- CaCdCl4, freestanding sheet: PW91 electron affinity 4.09 eV
- BiSbTe3, freestanding sheet, +1.5% in-plane biaxial strain: DFT (PBEsol) electron affinity 4.63 eV
- WTe2 (tungsten(IV) telluride), freestanding sheet: DFT (PBE) electron affinity 3.70 eV
- GeSb2S4, freestanding sheet: r²SCAN+rVV10 (remark: doubtful) electron affinity 4.82 eV
- ZrTiS2Se2, sheet: DFT (r2SCAN) electron affinity 5.48 eV
- Bi2SeTe2, freestanding sheet: DFT (r2SCAN) electron affinity 4.53 eV
- BiSbSe3, freestanding sheet, +2.4% in-plane biaxial strain: DFT-LDA (remark: doubtful) electron affinity 5.63 eV
- WS2 (tungsten(IV) sulfide), freestanding sheet, +1.5% in-plane biaxial strain: DFT (PBE) electron affinity 4.00 eV